Computed values

Task: estimate the SG4 result for MgCdHgS3 (space group C222_1).
Answer: elastic Debye temperature 210.0 K

Q: What does SevenNet-0 (machine-learned potential) give for BaCa2InO4F (space group I4/mcm)?
A: The lowest optical phonon at the zone centre (negative if imaginary) is 50.54 cm⁻¹.

Task: estimate the HLE17 result for Ge3Si6C (space group R3m).
Answer: density of states within about 0.2 eV of the Fermi level 0.037 states/eV per atom

Q: What does r2SCAN give for cubic Laves phase TaCo2?
A: The net moment is 1.04 μB/atom.

Task: estimate the PBEsol+DMFT result for FeSn2 (space group I4/mcm) (+3% shear strain between [100] and [001]).
Answer: largest lasting moment of a d shell in the paramagnet 1.172 μB, largest instantaneous moment of a d shell 2.003 μB and mass enhancement of the quasiparticles 3.140

Q: What does PET-MAD-S 1.6 (machine-learned potential) give for Au2AgIn2Sn (space group R3m) (-2.4% (0001) biaxial strain)?
A: The energy relative to the unstrained cell is 6.873 meV/atom and the mean in-plane stress, positive in tension is -1.992 GPa.

Q: What does PBEsol give for LaCuSeSO8 (space group P3m1) (remark: doubtful)?
A: The hole mass (harmonic mean over directions) is 2.811 m_e.

Q: What does HSE06 give for Ru3PtNi2 (space group Pmma) (at the lattice parameters of Fe3PtNi2)?
A: The density of states within about 0.4 eV of the Fermi level is 0.820 states/eV per atom.